Computed values

the reaction C2H5* + O* → CH3CH* + OH* on Rh(111) by optB88-vdW//rev-vdW-DF2 (remark: the same calculation in rev-vdW-DF2 missed its lab check) → activation barrier from the separately adsorbed reactants 1.42 eV
adsorbate reaction NH* + O* ⟶ OH* + N* on the (110) surface of tungsten by optB88-vdW//rev-vdW-DF2 (remark: the same calculation in rev-vdW-DF2 missed its lab check) → activation barrier from the separately adsorbed reactants 1.70 eV
reaction Ru(acac)2(CO)2* + O* → Ru(acac)2(CO)* + CO2* on Ru(0001), acac: acetylacetonate by RPBE//rev-vdW-DF2 (remark: only an estimate, as no saddle converged) → activation barrier from the separately adsorbed reactants 1.31 eV
reaction Mo(PhEt)* + O* → Mo* + cyclo[C(CH2CH3)(O)CHCHCHCHCH]* on Mo(321), PhEt: ethylbenzene by r2SCAN+rVV10//rev-vdW-DF2 (remark: the same calculation in rev-vdW-DF2 missed its lab check; the saddle is only one stage's, and another may be higher; the barrier may be too low, as DFT didn't follow the whole path; DFT didn't follow the whole path) → activation barrier from the separately adsorbed reactants 2.60 eV
reaction Si2H6* + Cl* → SiH3SiH2* + HCl* on Mo/Si-terminated tetragonal MoSi2(110) by optB88-vdW//rev-vdW-DF2 (remark: the same calculation in rev-vdW-DF2 missed its lab check; an adsorbate has partly split) → activation barrier from the separately adsorbed reactants 1.16 eV
conversion of adsorbed IrCl2 and adsorbed hydrogen into adsorbed IrCl and adsorbed HCl on Ir(111) by r2SCAN+rVV10//rev-vdW-DF2 (remark: the same calculation in rev-vdW-DF2 missed its lab check; a bond is so stretched that an adsorbate may be little more than its pieces) → activation barrier from the separately adsorbed reactants 1.17 eV
surface reaction TiBr4* + AlH3* ⟶ AlH3Br* + TiBr3* on the Al-terminated Al3Ti(110) slab by r2SCAN+rVV10//rev-vdW-DF2 (remark: the same calculation in rev-vdW-DF2 missed its lab check; may include the slab's own magnetism; the program warned about an electronic state) → activation barrier from the separately adsorbed reactants 0.50 eV
the reaction H2* + Br* → HBr* + H* on Si-terminated C49-TiSi2(021) (axes a < c < b) by r2SCAN+rVV10//rev-vdW-DF2 (remark: the same calculation in rev-vdW-DF2 missed its lab check) → activation barrier from the separately adsorbed reactants 1.47 eV
the reaction SiN(CH3)2* + H* → HN(CH3)2* + Si* on Si-terminated TaSi2(10-12) by RPBE//rev-vdW-DF2 (remark: the saddle is only one stage's, and another may be higher; DFT didn't follow the whole path) → activation barrier from the separately adsorbed reactants 1.13 eV
reaction MoH2Cp2* + H* → MoH2(Cp)* + CpH* on Si-terminated Mo3Si(110) by optB88-vdW//rev-vdW-DF2 (remark: the same calculation in rev-vdW-DF2 missed its lab check; the saddle is only one stage's, and another may be higher; DFT didn't follow the whole path) → activation barrier from the separately adsorbed reactants 0.69 eV
reaction Al(CH3CH(CH2)CH3)3Cl* + CoCl* → Al(CH3CH(CH2)CH3)2Cl* + Co(CH3CH(CH2)CH3)Cl* on Al/Co-terminated CoAl(110) by rev-vdW-DF2 (remark: this method missed its lab check; the program warned about an electronic state; further bonds break past the saddle) → activation barrier from the separately adsorbed reactants 0.94 eV
step in which adsorbed ScCl3 and adsorbed AlI2 react to give adsorbed AlClI2 and adsorbed ScCl2 on Al/Sc-terminated Al3Sc(111) by RPBE//rev-vdW-DF2 (remark: the barrier may be too low, as DFT didn't follow the whole path) → activation barrier from the separately adsorbed reactants 0.68 eV